Computed values

Task: estimate the HSE result for Al2B6N5P3 (#156).
Answer: calculated largest energy gap near the Fermi level 0.858 eV and calculated energy of the lowest unoccupied state relative to the highest occupied state 0.858 eV

Task: estimate the HISS result for double perovskite MgLa2GeO6.
Answer: calculated largest energy gap near the Fermi level 6.819 eV and calculated energy of the lowest unoccupied state relative to the highest occupied state 6.819 eV

Task: estimate the HSE result for a silver substitutional on sodium (AgNa) in KNaSmTaO5 (#129) (1 out of 4) (remark: doubtful: the cells may be in different spin or electronic states, so their differences needn't come from the stated change).
Answer: calculated largest energy gap near the Fermi level 3.326 eV and calculated energy of the lowest unoccupied state relative to the highest occupied state 3.326 eV

Q: What does vdW-DF2 give for a neutral silver vacancy defect (VAg) in a sheet of AgCoCl3 (silver cobalt chloride) (20-atom simulation cell) (remark: not the ground state)?
A: The calculated largest energy gap near the Fermi level is 0.374 eV and the calculated energy of the lowest unoccupied state relative to the highest occupied state is 0.000 eV.

Q: What does GGA-PBEsol give for a gallium substitutional on zinc (GaZn) (site 3 of 3) in CdZn5Te6 (cadmium zinc telluride) (#115) (1 out of 10)?
A: The calculated largest energy gap near the Fermi level is 0.724 eV and the calculated energy of the lowest unoccupied state relative to the highest occupied state is 0.000 eV.

Task: estimate the HSE result for substitutional copper (CuSe) in gray Se (doped with 5.56% copper).
Answer: calculated largest energy gap near the Fermi level 0.493 eV and calculated energy of the lowest unoccupied state relative to the highest occupied state 0.000 eV
Experimentally, undoped Se (P3121) has a band gap of 1.74 eV.

Q: What does GFN1-xTB (tight binding) give for P substituting for C (next to 4 Si) in SnSi5C6 (C222) (1 in 12)?
A: The calculated largest energy gap near the Fermi level is 1.347 eV and the calculated energy of the lowest unoccupied state relative to the highest occupied state is 0.000 eV.

Q: What does HSE give for a neutral oxygen vacancy defect (VO) (site 3 of 4) in ordered Sn0.25Ge0.75O2 (#10) (48-atom simulation cell)?
A: The calculated largest energy gap near the Fermi level is 2.076 eV and the calculated energy of the lowest unoccupied state relative to the highest occupied state is 2.076 eV.